formula & space group & system & functional & remark & surface energy [J/m2] \\
\hline
ordered SrS$_{0.25}$Se$_{0.75}$ & P2/c & (110) face, 11.0 Å slab & PET-OMat-S (machine-learned potential) & - & 0.54 \\
Mg$_2$B & P$\bar{3}$m1 & (11$\bar{2}$0) face, 7.8 Å slab & PBEsol & - & 1.24 \\
SrAl$_2$H$_2$ & P$\bar{3}$m1 & (11$\bar{2}$0) face, 13.5 Å slab & vdW-DF2 & doubtful: it includes the strain energy of another functional's geometry & 1.00 \\
RuNiGeSi & P2$_1$ & (001) face, 9.3 Å slab & PBEsol & - & 2.02 \\